Simulation summary

[ωB97X-D3(BJ)] gaseous SbH2(OtBu)⁻, doublet, anion of: (tert-butoxo)dihydridoantimony: maximum integrated Hirshfeld spin density on one terminal H atom directly bound to the central Sb = 0.08, Hirshfeld spin density on the OtBu ligand = 0.18